First-principles data

Task: estimate the r²SCAN result for Rh₄Sc₃Si₄ (#71).
Answer: reflectance (450 nm) 49 %, reflectance (550 nm) 49 %, reflectance (633 nm) 53 % and reflectance (650 nm) 52 %

Q: What does r²SCAN give for AuBa₂Si₃ (#69)?
A: The reflectance (450 nm) is 40 %, the reflectance (550 nm) is 42 %, the reflectance (633 nm) is 41 % and the reflectance (650 nm) is 40 %.